Task: estimate the r²SCAN with HSE06 band edges result for a substitutional terbium impurity at the cadmium site in BiBrCdS<sub>2</sub> (C2/m, No. 12) (site 2c at 0 0 0.5, in the growth that favours it most) (remark: further charges may be stable).
Answer: defect formation energy ΔH<sub>D</sub>,q (q = +1, E<sub>F</sub> = E<sub>V</sub>) -1.60 eV and defect formation energy ΔH<sub>D</sub>,q (q = 0, E<sub>F</sub> = E<sub>V</sub>) 0.98 eV

Task: estimate the r²SCAN with HSE06 band edges result for the sodium vacancy in sodium zinc phosphate (NaZnPO<sub>4</sub>) (P2<sub>1</sub>/c, No. 14) (in the growth that favours it most) (remark: further charges may be stable).
Answer: defect formation energy ΔH<sub>D</sub>,q (q = 0, E<sub>F</sub> = E<sub>V</sub>) 1.39 eV and defect formation energy ΔH<sub>D</sub>,q (q = -1, E<sub>F</sub> = E<sub>V</sub>) 3.18 eV

Q: What does r²SCAN give for the (101) surface of YNi2Si (Pnma) (ending in Y over Y and Si)?
A: The surface energy is 1.52 J/m2.

Task: estimate the r²SCAN+U result for the (001) surface of trivanadium heptoxide (V<sub>3</sub>O<sub>7</sub>) (C2/c, No. 15) (outermost layer O, subsurface O and V<sub>2</sub>O<sub>2</sub>).
Answer: surface energy 0.75 J/m2

Task: estimate the r²SCAN with HSE06 band edges result for a substitutional tungsten impurity at the zinc site in zinc-blende ZnSe (F-43m, No. 216).
Answer: (2+/1+) defect level above the top of the valence band 1.25 eV, (2+/1+) defect level below the bottom of the conduction band 1.16 eV, (1+/0) defect level above the top of the valence band 1.97 eV and (1+/0) defect level below the bottom of the conduction band 0.44 eV

Task: estimate the r²SCAN with HSE06 band edges result for a substitutional cobalt impurity at the titanium site in rutile titanium dioxide (P4<sub>2</sub>/mnm, No. 136).
Answer: (2-/3-) defect level above the top of the valence band 3.03 eV and (2-/3-) defect level below the bottom of the conduction band 0.36 eV

Q: What does DD-RSH-CAM give for a substitutional carbon impurity at the yttrium site in cubic yttrium oxide (site 24d at 0.28 0 0.25)?
A: The spectral width of the emission at room temperature (h⁺ capture, initial q = -2) is 0.98 eV.

Task: estimate the r²SCAN result for the neutral silicon vacancy in reidite (zirconium silicate) (Si-rich).
Answer: net moment change 0.0 μB

Task: estimate the r²SCAN result for a neutral Fe vacancy in Tm3FeSi3 (C2/m) (Fe-rich).
Answer: E<sub>form</sub> 1.32 eV

Task: estimate the r²SCAN+rVV10 result for the (10-10) surface of yttrium antimonide Y<sub>5</sub>Sb<sub>3</sub> (P6<sub>3</sub>/mcm, No. 193) (outermost layer Sb, subsurface Y).
Answer: surface energy 1.07 J/m2

Task: estimate the r²SCAN+rVV10 with HSE06 band edges result for a S-site vacancy (V_{S}) in MgPSeS₂ (C2/m).
Answer: number of unpaired electrons (q = +1) 1, number of unpaired electrons (q = 0) 0.00, number of unpaired electrons (q = -1) 1 and number of unpaired electrons (q = -2) 0.00

Task: estimate the r²SCAN+rVV10 with HSE06 band edges result for a substitutional nickel impurity at the zinc site in ordered ZnTe<sub>0.5</sub>Se<sub>0.5</sub> (Cm, No. 8) (site 2a at 0.24 0 0.75).
Answer: zero-phonon transition energy for hole capture by the q = -1 defect 1.21 eV, Franck-Condon shift d<sub>FC</sub> for capture of a hole by a center of charge -1 0.13 eV, luminescence band maximum for radiative capture of a hole by the defect with charge -1 1.08 eV and spectral width of the emission at room temperature (h⁺ capture, initial q = -1) 0.19 eV

Q: What does r²SCAN give for the (10-11) surface of Mg<sub>2</sub>Ni<sub>3</sub>Ga intermetallic (R-3m, No. 166) (outermost layer half a layer of Ni, subsurface Mg)?
A: The surface energy is 1.76 J/m2.

Q: What does r²SCAN give for the Be<sub>2</sub>Dy<sub>2</sub>GeO<sub>7</sub> (101) surface (P-42<sub>1</sub>m, No. 113) (outermost layer Dy, subsurface O) (remark: 4f levels left out)?
A: The filled surface-state position with respect to the VB maximum is 0.77 eV and the mean in-plane tensile surface stress is -0.2 N/m.

Q: What does HSE06 give for Cl<sub>2</sub>HfS<sub>2</sub> (C2/m, No. 12)?
A: The calculated single-layer band gap is 2.88 eV.

Q: What does r²SCAN give for the (111) surface of Pd<sub>3</sub>Ga<sub>7</sub> intermetallic (Im-3m, No. 229) (outermost layer Ga, subsurface Pd<sub>3</sub>Ga<sub>3</sub>)?
A: The vertical relaxation of surface gallium (negative towards the centre of the slab) is -0.44 Å.